First-principles data

- Pt2In [P63/mmc], +2% biaxial strain in the (0001) plane, other dimensions held: PBEsol electronic density of states near the Fermi level (within about 0.2 eV) 0.365 states/eV per atom, strain energy per atom 19.56 meV/atom, direction-averaged in-plane stress σip (positive for tension) 8.855 GPa
- VBr2Cl [Ama2], in the unit cell of TiBr2Cl: rVV10 calculated bandgap energy 0.00 eV
- ZrSiC2 [Pmc21]: PBEsol electronic density of states near the Fermi level (within about 0.2 eV) 0.048 states/eV per atom
- Zr2Y2Se7 [C2/m]: optB88-vdW (remark: doubtful) conduction-band effective mass 1.26 m_e
- Mo3Se5Te [Cm]: HSE06+D3(BJ) (remark: doubtful: it includes the strain energy of another functional's geometry) enthalpy of formation -0.65 eV per atom
- Ru5Cu3Ni [Imm2], biaxially strained by +0.5% in the (001) plane: r2SCAN unit-cell edge length a 3.677 Å, unit-cell parameter b 8.013 Å, lattice constant c 7.771 Å, ρ 10.95 g/cm3, mean nearest-neighbor separation 2.566 Å, minimum distance from Ru to its nearest neighbors 2.561 Å
- Pd2CoLa3Mg3 [P-62m]: optB88-vdW electronic density of states near the Fermi level (within about 0.2 eV) 0.789 states/eV per atom
- AlCr2Zr2C3 [P63/mmc]: MACE-MPA-0 (machine-learned potential) (remark: without LO-TO splitting) top zone-centre optical mode 549 cm^-1
- Rh6NiCu [C2/m]: HSE06 calculated bandgap energy 0.00 eV
- Cu10Pd4CoFe [C2/m]: HSE12s total magnetic moment per atom 0.38 Bohr magnetons per atom
- RuIr3O8 [Immm], uniaxial strain ∥ [100]: +1%: HSE06 atomic volume 10.4 Å³ per atom
- La2MgO4 [Cmce]: HSE06 unit-cell edge length a 5.501 Å, unit-cell parameter b 12.40 Å, lattice constant c 5.610 Å, ρ 6.355 g/cm3, mean nearest-neighbor separation 2.149 Å